Simulation summary

formula, space group, case, functional, remark, shortest distance between the two Tl atoms [Å]
Mn6Al11Tl, "C2/m, No. 12", close pair, r2SCAN, not the ground state, 2.840